Simulation summary

Task: estimate the r2SCAN+rVV10 result for Ba₄Bi₅Pb [C2/m, monoclinic].
Answer: magnetic moment 0.0 Bohr magnetons per atom

Task: estimate the r²SCAN result for Cr₂Mo₄Nb₈O₇ [P4/mmm, tetragonal].
Answer: magnetic moment 0.0 Bohr magnetons per atom

Q: What does r²SCAN give for Ge₂Zn₃ [R-3c, rhombohedral]?
A: The magnetic moment is 0.0 Bohr magnetons per atom.

Q: What does r²SCAN give for Al₅Au₃Lu₂ [Cmc2₁, orthorhombic]?
A: The magnetic moment is 0.0 Bohr magnetons per atom.

Task: estimate the r²SCAN result for GaLu₃N [Pm-3m, cubic].
Answer: magnetic moment 0.0 Bohr magnetons per atom

Task: estimate the r²SCAN result for Ir₂Mo [Pmmn, orthorhombic].
Answer: magnetic moment 0.0 Bohr magnetons per atom

Task: estimate the r²SCAN result for O₁₂W₆Zn [R-3, rhombohedral].
Answer: magnetic moment 0.0 Bohr magnetons per atom

Q: What does r2SCAN+rVV10 give for Be₇HgTe₁₀Zn₂ [C2, monoclinic]?
A: The magnetic moment is 0.0 Bohr magnetons per atom.

Task: estimate the HSE06+D3 result for Ga₂Se₂Te [Pmmn, orthorhombic].
Answer: magnetic moment 0.0 Bohr magnetons per atom

Q: What does GGA-PBEsol give for NbO₄Sr₂ [I4/mmm, tetragonal] (remark: the magnetic order is undecided)?
A: The magnetic moment is 0.0 Bohr magnetons per atom.

Task: estimate the rev-vdW-DF2 result for B₃N₃Sb₂Te₆Y₂ [P3, trigonal].
Answer: magnetic moment 0.0 Bohr magnetons per atom

Q: What does r²SCAN give for ordered Hg₀.₅Zn₀.₅I₂ [I-4, tetragonal]?
A: The magnetic moment is 0.0 Bohr magnetons per atom.

Q: What does r²SCAN give for IrRhS₂Sb₂ [P2₁, monoclinic]?
A: The magnetic moment is 0.0 Bohr magnetons per atom.

Q: What does r2SCAN+U give for Mg₈Ni₃O₁₂ [P3₁12, trigonal] (remark: the magnetic order is undecided)?
A: The magnetic moment is 0.2 Bohr magnetons per atom.

Task: estimate the r²SCAN result for K3MgTiBr9 [P63].
Answer: magnetic moment 0.0 Bohr magnetons per atom

Q: What does r2SCAN+rVV10 give for Cu₂Rb₂SSe [P-6m2, hexagonal]?
A: The magnetic moment is 0.0 Bohr magnetons per atom.

Task: estimate the r2SCAN+rVV10 result for LiGaAs4 [P21/c].
Answer: magnetic moment 0.0 Bohr magnetons per atom

Task: estimate the r²SCAN result for Tl2Ti2O7 [P21/m].
Answer: magnetic moment 0.0 Bohr magnetons per atom

Q: What does r²SCAN give for Bi₃O₁₂Y₅ [I2₁3, cubic]?
A: The magnetic moment is 0.0 Bohr magnetons per atom.

Q: What does r²SCAN give for Al₄Fe₁₆Si₃Ti₅ [Immm, orthorhombic] (remark: the magnetic order is undecided)?
A: The magnetic moment is 0.0 Bohr magnetons per atom.

Task: estimate the r2SCAN+U result for O₈Ti₃W [P2/m, monoclinic].
Answer: magnetic moment 0.0 Bohr magnetons per atom

Q: What does r²SCAN give for AlGaRu [P4/nmm, tetragonal]?
A: The magnetic moment is 0.0 Bohr magnetons per atom.

Task: estimate the r²SCAN result for Dy₂Ga₂NiO₁₁Sr₄ [C2/m, monoclinic] (remark: 4f moments left out).
Answer: magnetic moment 0.0 Bohr magnetons per atom

Task: estimate the r²SCAN result for SSeSi [Pna2₁, orthorhombic].
Answer: magnetic moment 0.0 Bohr magnetons per atom

Task: estimate the r2SCAN+rVV10 result for OsTe₂ [Pnnm, orthorhombic].
Answer: magnetic moment 0.0 Bohr magnetons per atom

Q: What does r²SCAN give for NaCuMgSiS4 [Pc]?
A: The magnetic moment is 0.0 Bohr magnetons per atom.

Task: estimate the r2SCAN+rVV10 result for Ag₂Br₄Cl₄Na₄Pb [I4/mmm, tetragonal].
Answer: magnetic moment 0.0 Bohr magnetons per atom

Task: estimate the r²SCAN result for CuAu2VTe4 [P-42m].
Answer: magnetic moment 0.0 Bohr magnetons per atom

Task: estimate the HSE result for Sr2PbSnO6 [P21/c].
Answer: magnetic moment 0.0 Bohr magnetons per atom

Task: estimate the r²SCAN result for InLiS₂ [R-3m, rhombohedral].
Answer: magnetic moment 0.0 Bohr magnetons per atom

Task: estimate the r2SCAN+rVV10 result for Ge3P7Se3 [P21].
Answer: magnetic moment 0.0 Bohr magnetons per atom

Task: estimate the r²SCAN result for C₄ScTiW₂ [P-3m1, trigonal].
Answer: magnetic moment 0.0 Bohr magnetons per atom